{"formula": "zircon-type holmium orthovanadate", "xc": "r2SCAN shifted to the HSE06 gap", "remark": "4f levels left out", "onset of direct absorption at 1 per μm [eV]": 4.84, "calculated onset above band gap [eV]": 0.36, "onset of direct absorption at 10 per μm [eV]": 5.24, "direct absorption at 589 nm [per μm]": 0.00, "efficiency of an ideal solar cell 0.5 μm thick by direct absorption [%]": 0.0}
{"formula": "MgZr2TiN", "sg": "P4/mmm, #123", "xc": "r2SCAN", "elastic constant (C11) [GPa]": 242, "elastic constant (C12) [GPa]": 64.1, "elastic constant (C13) [GPa]": 86.2, "elastic constant (C33) [GPa]": 260, "elastic constant (C44) [GPa]": 82.3, "elastic constant (C66) [GPa]": 58.6}
{"formula": "CuScF5", "sg": "C2/c, #15", "xc": "r2SCAN shifted to the HSE06 gap", "refractive index at 589 nm (along b)": 1.47, "refractive index at 589 nm (at 28° from c)": 1.51, "refractive index at 589 nm (at 49° from a)": 1.52}
{"formula": "Zr2PtGe2", "sg": "C2/m", "xc": "r2SCAN", "elastic constant (C44) [GPa]": 89.9, "elastic constant (C55) [GPa]": 67.1, "elastic constant (C66) [GPa]": 75.5, "elastic constant (C15) [GPa]": 0.7, "elastic constant (C25) [GPa]": 14.7, "elastic constant (C35) [GPa]": 15.8}
{"formula": "orthorhombic perovskite CaCrO3", "xc": "r2SCAN+U", "gap slope with pressure [meV/GPa]": -1.1, "calculated gap slope with log volume [eV]": 0.22, "calculated least direct gap slope with log volume [eV]": -0.08, "log moment slope with log volume": 0.56, "hydrostatic bulk modulus [GPa]": 194, "experiment": "bulk modulus 189 GPa (perovskite, 298 K, high-pressure x-ray diffraction)"}
{"formula": "Rb2AgVBr6", "sg": "C2/m", "xc": "r2SCAN+U+rVV10", "Curie Weiss temperature [K]": -0.93}
{"formula": "Sr2AgAu", "sg": "Amm2, #38", "xc": "r2SCAN", "colour CIELAB (L*)": 77, "colour CIELAB (a*)": 6, "colour CIELAB (b*)": 1, "colour CIELAB (C*)": 6}
{"formula": "YIn8", "sg": "I4/mmm", "xc": "r2SCAN", "remark": "elastically unstable", "density [g/cm³]": 7.24}
{"formula": "Sr2CaN", "sg": "Immm, #71", "xc": "r2SCAN+rVV10", "states at the Fermi level per eV per atom of its element (Sr 4d)": 0.55, "states at the Fermi level per eV per atom of its element (Ca 3d)": 0.34, "states at the Fermi level per eV per atom of its element (N 2p)": 0.12}
{"formula": "SrLa5Ag6", "sg": "Cmmm, #65", "xc": "r2SCAN", "plasma frequency [eV]": 3.85, "rms Fermi velocity [×10⁵ m/s]": 4.65, "resistivity times mean free path [×10⁻¹⁶ Ω m²]": 16.1, "lowest plasma frequency [eV]": 3.31, "highest plasma frequency [eV]": 4.29, "resistivity times mean free path along best axis [×10⁻¹⁶ Ω m²]": 13.1}
{"formula": "Cu3MnSe4", "sg": "P-43m, #215", "xc": "r2SCAN", "wavelength (dip in reflectance) [nm]": 680, "reflectance (dip in reflectance) [%]": 16}
{"formula": "YPdAg2", "sg": "Cmcm", "xc": "r2SCAN", "energy of formation [eV/atom]": -0.43}
{"formula": "C14H18BrNO3S", "sg": "P-1, #2", "xc": "r2SCAN+rVV10", "mean electron mass [m_e]": 10.00}
{"formula": "Bi4As2S3", "sg": "P-3m1, #164", "xc": "r2SCAN shifted to the HSE06 gap + SOC", "refractive index at 589 nm (across c)": 4.84, "refractive index at 589 nm (along c)": 5.40}
{"formula": "PrNb3O9", "sg": "P2_1/c, #14", "xc": "r2SCAN", "energy of formation [eV/atom]": -3.12}
{"formula": "La3BiAs", "sg": "Pnma, #62", "xc": "r2SCAN+rVV10", "electrons per atom (filled shells, La 5d)": 2.2, "band centre from the Fermi level (filled shells, La 5d) [eV]": -1.98, "electrons per atom (filled shells, La 4f)": 0.1, "band centre from the Fermi level (filled shells, La 4f) [eV]": -1.83, "electrons per atom (filled shells, Bi 6s)": 1.6, "band centre from the Fermi level (filled shells, Bi 6s) [eV]": -10.95}